{"compound": "dissociative attachment process e + CrO2F2 → O + CrOF2⁻ in the gas phase", "method": "CCSD(T)//ωB97X-D3(BJ)", "remark": "not checked against measurements; a large triples correction", "thermodynamic threshold (T = 0 K) [eV]": 2.27}
{"compound": "quartz (SiO2)", "space_group": "P3221, No. 154", "system": "complex of a substitutional F impurity at the O site and an O monovacancy, lowest-energy configuration for each charge state", "method": "HSE", "remark": "its two charges lie on unlike sites or axes; not checked against measurements", "(0/-) CTL above the VBM [eV]": 5.48, "pressure coefficient of ε(0/-1) − E_V [meV/GPa]": -111, "linear pressure coefficient of E_CBM − ε(0/-1) [meV/GPa]": 216}
{"compound": "amorphous oxide with a metal composition of In:Ga:Zn = 5:1:3", "system": "In atom (bonded to 5 O and 2 H; to 5 O without the defect; 2.26 Å from the defect) at an O vacancy holding two H (charge 0; as two H on metals; the missing O was bonded to 3 In and 1 Ga; nearest metals Ga at 1.9 Å, In at 2.3 Å, In at 2.3 Å, In at 2.4 Å and In at 3.5 Å)", "method": "r²SCAN", "remark": "such values missed their lab check, which had only other elements; a learned potential made the glass", "C_Q (e²qQ/h) of ¹¹⁵In [MHz]": -289, "EFG tensor asymmetry": 0.39}
{"compound": "one tungsten atom incorporated on the cobalt sublattice of CoSi at 3.0 Å below the Co/Si-terminated (100) face", "method": "r2SCAN+rVV10 on rescaled rev-vdW-DF2 geometries", "remark": "the same calculation in rev-vdW-DF2 missed its lab check on pure metals; the slab may have a lower magnetic state; the clean slab may be magnetic", "reaction energy for substituting W for Co, consuming solid W and forming ferromagnetic solid Co [eV]": 2.28}
{"compound": "bare TiN(100) vs. amorphous SiO2 (4.1 OH nm⁻²)", "system": "initial uptake of bis(tert-butylimido)bis(dimethylamido)molybdenum after the inhibitor butanethiol (100 Pa; a full layer wherever it stays), under 10 Pa of precursor", "method": "transition-state theory on rev-vdW-DF2//r2SCAN+rVV10 (no better than guessing on published processes)", "remark": "this method missed its lab check on sticking probabilities; first steps on ideal surfaces, not a film's selectivity; one patch of a glass that a learned potential made; the slab has a lower form; this approach missed its lab check on selectivity; uptake on SiO2 may be too high; uptake on TiN(100) is rough", "base-10 logarithm of the TiN(100)-to-SiO2 uptake rate ratio at 150 °C": -82.9, "base-10 logarithm of the TiN(100)-to-SiO2 uptake rate ratio at 250 °C": -69.2, "base-10 logarithm of the TiN(100)-to-SiO2 uptake rate ratio at 350 °C": -59.9}
{"compound": "regular Zn-O bond near the a-Al2O3/a-In3GaZn2O8 interface", "system": "0.6 Å into the amorphous In3GaZn2O8 from interface 2, total charge 0, reaction: Zn-O + H2 → Zn-H + H-O", "method": "RPBE", "remark": "one path at one site in one model; may include a change elsewhere in the stack; the reactants have a lower arrangement; not checked against measurements", "energy barrier from the initial state to the transition state [eV]": 0.19, "E_FS − E_IS [eV]": -0.79}
{"compound": "low-density non-crystalline InGaZnO4 (mass density 5.24 g/cm³)", "system": "O atom (bonded to 2 In, 1 Ga and 1 Zn; to 2 In and 1 Zn without the defect; 3.40 Å from the defect) at an O vacancy (charge +2; the missing O was bonded to 1 In, 1 Ga and 1 Zn; nearest metals Zn at 2.2 Å, Ga at 3.0 Å, Zn at 3.4 Å, In at 3.4 Å and Zn at 3.4 Å)", "method": "HSE06 on r2SCAN geometries", "remark": "such values missed their lab check; a learned potential made the glass; the structure isn't a minimum in HSE06; includes a lasting rearrangement of the glass", "NQCC C_Q for ¹⁷O [MHz]": 5.92}
{"compound": "Mn at the Σ7 (111) twist grain boundary in fcc Cu", "system": "one solute atom per 1.16 nm²", "method": "GGA-PBEsol", "remark": "the same calculation in r2SCAN missed its lab check", "solute segregation energy to the lowest-energy site from a substitutional site in bulk Cu (negative if bound) [eV]": -0.01}
{"compound": "non-polar orthorhombic (Pbcn) HfO2 with Mg on 3.12% of the cation sites and compensating vacancies on 1.56% of the O sites", "system": "clamped to the polar phase's (111) plane at +3% biaxial strain, in its own lowest orientation, one quasi-random Hf31MgO63 cell", "method": "r²SCAN", "remark": "not checked against measurements", "energy difference from the polar Pca2_1 film, E − E_film(Pca2_1) [meV per formula unit]": -3.1}
{"compound": "the aqueous cleavage of the Si-O bond of Si(OH)-O at a corner of the prism Si6O9, on the edge between its two triangles, whose other corners bear H (a cluster model of SiO2) by acid hydrolysis with H3O⁺", "system": "3 further explicit waters, etchant at 1 mol/L, associative path", "method": "ωB97M-V/C-PCM//B3LYP-D4", "remark": "this method missed its lab check; probably too high, as the hydronium must stay beside the bond", "free energy of the pre-reaction complex with respect to the isolated reactants at 25 °C [kJ mol⁻¹]": 38.5, "G_rel of the 1st TS (forming Si–O bond, 25 °C, zero at separated reactants) [kJ mol⁻¹]": 90.1, "ΔG for forming the first intermediate, an adduct, from the separate reactants at 25 °C [kJ mol⁻¹]": 89.2, "Gibbs free energy of the second transition state (H transfer) relative to the separated reactants at 25 °C [kJ mol⁻¹]": 98.9, "ΔG(separated reactants → adduct Int2) at 25 °C [kJ mol⁻¹]": 95.8, "ΔG of the product complex vs. separated reactants (25 °C) [kJ mol⁻¹]": 54.1}
{"compound": "Al(CH3CH(CH2)CH3)2F adsorbed on the Al/Rh-terminated RhAl(110) surface", "method": "optB88-vdW//rev-vdW-DF2", "remark": "the same calculation in rev-vdW-DF2 missed its lab check on binding energies", "harmonic Gibbs free energy of adsorption at 10 Pa and 200 °C [eV]": -0.78, "harmonic Gibbs free energy of adsorption at 10 Pa and 300 °C [eV]": -0.47, "harmonic Gibbs free energy of adsorption at 10 Pa and 400 °C [eV]": -0.15}
{"compound": "unmodified HfO2(-111) in the monoclinic phase", "system": "ordered monolayer of the carboxylic acid C13H10O2 (R-COOH → RCOO* + H*, R = biphenyl-4-yl, H* on a surface anion)", "method": "BEEF-vdW on rev-vdW-DF2 geometries", "remark": "this kind of calculation missed its lab check", "grafting density that minimizes the energy per molecule (candidates 2.29 and 4.58) [molecules/nm²]": 2.29}
{"compound": "reaction ReOCl3(g) → ReOCl2(g) + Cl(g)", "method": "r2SCAN-D4//ωB97X-D3(BJ)", "remark": "not checked against measurements", "bond dissociation energy D_0 [eV]": 3.33}
{"compound": "the gas-phase dissociative electron attachment e⁻ + RhH(PF3)3 → Rh(PF3)3⁻ + H", "method": "B2GP-PLYP-D3(BJ)//ωB97X-D3(BJ)", "remark": "not checked against measurements", "thermodynamic threshold (T = 0 K) [eV]": -0.34}
{"compound": "fluorinated β-Ga2O3 (010) surface with an F coverage of 11.6 nm⁻²", "system": "ligand transfer F* + AlCl(CH3)2 → CH3* + AlFCl(CH3), which hands CH3 to a top Ga atom (originally bonded to 3 F and 2 O), 1.37 nm² slab cell", "method": "r2SCAN+rVV10", "remark": "not checked against measurements; the surface is metastable, as it has a lower form", "binding energy of the reactant on the surface before reaction (negative if bound) [eV]": -2.11, "energy of the separated products relative to the separated reactants [eV]": -0.96, "ΔE from separated reactants to adsorbed products, prior to desorption [eV]": -2.85, "energy change on desorption of the gaseous product [eV]": 1.89}
{"compound": "the aqueous reaction HOOCCOOH + In(OH)2(OIn(OH)2(H2O))(H2O) → In(OH)2(OC(O)(C(O)(OH)))(H2O) + In(OH)3(H2O)", "system": "undissociated molecules at 1 mol/L in pure water, no explicit solvent", "method": "DLPNO-CCSD(T)/CBS//B3LYP-D4 plus ωB97M-V/SMD solvation", "remark": "checked against only a few measurements", "reaction free energy at 25 °C [kJ mol⁻¹]": -10.6}
{"compound": "clean (110) surface of tungsten", "system": "C atom (in C6H17N3Si; bonded to 3 H and N; C-N 1.45 Å) of reacted SiH(NMe2)3 (split into C6H18N3Si (on W) and H (on W)), 0.88 nm⁻² coverage", "method": "PBEsol ΔSCF on r2SCAN+rVV10 geometries", "remark": "not checked against measurements; other products may be lower; the hole is probably overscreened in this small cell", "ΔBE(C 1s) vs. C bonded to 3 H and N in SiH(NMe2)3(g) (adsorbate-free surface work function added) [eV]": -0.63}
{"compound": "bare amorphous Al2O3 substrate", "system": "Cl atom (in Cl3Hf; bonded to Hf; Cl-Hf 2.30 Å) of reacted HfCl4 (split into Cl3Hf (on Al and O) and Cl (on Al)), 0.90 nm⁻² coverage", "method": "PBEsol ΔSCF on r2SCAN+rVV10 geometries", "remark": "its lab check passed, but had no case like this; one small patch, and a learned potential made the glass; other products may be lower", "Cl 2p3/2 binding energy (referenced to the vacuum level of the adsorbate-free surface, calibrated to one measured line) [eV]": 205.41}
{"compound": "LaZn2", "space_group": "Imma, No. 74", "system": "r2SCAN-relaxed structure, a < c < b", "method": "HSE06 + Boltzmann transport with a constant relaxation time", "remark": "the same calculation in r2SCAN missed its lab check on Hall coefficients for a constant mean free path", "ordinary R_H at 295 K (H ∥ a, low-field limit, negative if electron-like) [×10⁻¹⁰ m³/C]": -1.08, "ordinary Hall coefficient for B ∥ b and ω_cτ ≪ 1 at 295 K (R_H < 0 for electrons) [×10⁻¹⁰ m³/C]": -5.31, "low-field ordinary R_H (295 K, H ∥ c) [×10⁻¹⁰ m³/C]": 2.57, "direction-averaged initial slope dρ_H/dB of the ordinary Hall resistivity at 295 K (negative if electron-like) [×10⁻¹⁰ m³/C]": -1.27}
{"compound": "reaction Ru(acac)3(g) + 9 O2(g) → Ru(s) + 9 CO2(g) + 6 CO(g) + 21/2 H2(g)", "system": "acac: acetylacetonate", "method": "rev-vdW-DF2", "remark": "this method missed its lab check, putting depositions too far uphill", "ΔE_elec of reaction [eV]": -26.36, "ΔG_rxn (200 °C, each gas at 1 bar) [eV]": -38.36, "ΔG_rxn (300 °C, each gas at 1 bar) [eV]": -40.40, "ΔG_rxn (400 °C, each gas at 1 bar) [eV]": -42.46}
{"compound": "gaseous Co(NMe2)", "system": "name: (dimethylamido)cobalt", "method": "ωB97M-V//ωB97X-D3(BJ)", "remark": "a ground state's spin is unsure; spin-contaminated; not a one-electron transition, so may not be a spectrum's first strong band", "contribution of cobalt 3d atomic orbitals to the molecular orbital that loses an electron on vertical ionization [%]": 99, "r.m.s. radius of the orbital that loses an electron on vertical ionisation [Å]": 0.7}
{"compound": "layer stack of Si3N4 on the (001) surface of silicon", "system": "the stack's interface 1", "method": "HISS", "remark": "one small model of the interface; the same calculation in HSE06 missed its lab check", "ΔE_v (Si VBM − a-Si3N4 VBM) [eV]": 1.79, "conduction band offset (CBO) of amorphous Si3N4 relative to Si, positive if the amorphous Si3N4 CBM is higher [eV]": 2.08}
{"compound": "TiF4(ads) on the mixed Si–Ti termination of C54-TiSi2(131) (unit cell edges a < b < c)", "method": "optB88-vdW//rev-vdW-DF2", "remark": "the same calculation in rev-vdW-DF2 missed its lab check on binding energies; some starts fell apart, so it may be short-lived", "harmonic Gibbs free energy of adsorption at 10 Pa and 200 °C [eV]": -1.42, "harmonic Gibbs free energy of adsorption at 10 Pa and 300 °C [eV]": -1.17, "harmonic Gibbs free energy of adsorption at 10 Pa and 400 °C [eV]": -0.92}
{"compound": "WO2Cl⁺ → WOCl⁺ + O (gas phase)", "method": "ωB97M-V//ωB97X-D3(BJ)", "remark": "not checked against measurements", "dissociation energy at 0 K [eV]": 5.93}
{"compound": "bare (100)-oriented silicon surface with asymmetric dimers in a primitive (2×2) pattern", "system": "O atom (in C6H15O3Si; bonded to C and Si, and to Si of the surface) of reacted Si(OEt)4 (split into C6H15O3Si (on Si) and C2H5O (on Si)), 0.85 nm⁻² coverage", "method": "HSE06 ΔSCF on r2SCAN+rVV10 geometries", "remark": "not checked against measurements; other products may be lower", "O 1s XPS chemical shift with respect to gaseous tetraethyl orthosilicate (O bonded to C and Si) [eV]": 1.59}
{"compound": "gaseous WO(OMe)", "system": "name: methoxooxotungsten", "method": "B2GP-PLYP-D3(BJ)//ωB97X-D3(BJ)", "remark": "not checked against measurements; a ground state's spin is unsure", "adiabatic ionization energy [eV]": 7.56, "EA_ad [eV]": 1.39, "vertical electron detachment energy of the anion [eV]": 1.47}
{"compound": "ruthenium at the Σ5 (001) twist grain boundary in face-centered cubic rhodium", "system": "substitutional at the most open Rh site, one solute per 0.72 nm²", "method": "r²SCAN", "remark": "this method missed its lab check", "E_seg vs. substitutional solute in bulk Rh (E_seg < 0: segregation favored) [eV]": 0.28}
{"compound": "reaction MoO2(acac)2* → MoO2(CH3C(O)CC(CH3)O)(acac)* + H* on Mo(110) precovered with 11.4 Si per nm²", "system": "1.75 nm² cell, acac: acetylacetonate", "method": "harmonic transition-state theory on RPBE//rev-vdW-DF2", "remark": "the barrier may be too high, as the path starts above the reactants' lowest state; may be too fast, as any rise to the separated fragments isn't counted", "200 °C forward rate constant, log10(k/s⁻¹)": -25.5, "300 °C forward rate constant, log10(k/s⁻¹)": -19.6, "400 °C forward rate constant, log10(k/s⁻¹)": -15.5, "log10 of the reactive sticking probability at 300 °C": -25.5}
{"compound": "GeSi3", "space_group": "P-4m2", "system": "P on Si's site, an ordered alloy, on the 1c site with 4 Si neighbours at a mean 2.36 Å, in the growth that favours it most, with chemical potentials relative to the elements of -0.36 eV for P and 0 eV for Si", "method": "r2SCAN with HSE06 band edges", "remark": "not checked against measurements", "E_f(q = +1, E_F = E_VBM) [eV]": -0.14, "midgap formation energy [eV]": 0.32}
{"compound": "gaseous Mo(allyl)⁻", "system": "quintet, anion of: (allyl)molybdenum", "method": "PBE0-D3(BJ)//ωB97X-D3(BJ)", "remark": "a ground state's spin is unsure", "electronic energy difference E(septet) − E(quintet) [eV]": 0.34}
{"compound": "elementary step *ScCl3 + *Al → *ScCl2 + *AlCl on the Al–Sc-terminated (111) surface of Al3Sc", "method": "harmonic transition-state theory on rev-vdW-DF2", "remark": "this method missed its lab check on barriers", "base-10 logarithm of the per-site forward rate constant in s⁻¹ at 200 °C and unit coverages": 2.9, "base-10 logarithm of the per-site forward rate constant in s⁻¹ at 300 °C and unit coverages": 4.6, "base-10 logarithm of the per-site forward rate constant in s⁻¹ at 400 °C and unit coverages": 5.8, "log10 of the reverse rate coefficient in s⁻¹ per surface site at 300 °C, for unit coverages of the reacting species": 10.5}
{"compound": "vacant O site with 2 additional H near the a-SiO2/a-InGaZnO4 interface (model #2)", "system": "within non-crystalline SiO2, 0.5 Å from interface no. 2", "method": "r²SCAN", "remark": "one site in one model; includes a wider rearrangement of the stack; not checked against measurements", "H binding energy, positive when bound, referenced to 2 separate H_i 5.0 Å into a-SiO2, E_F at the CBM of a-InGaZnO4 [eV]": 2.29}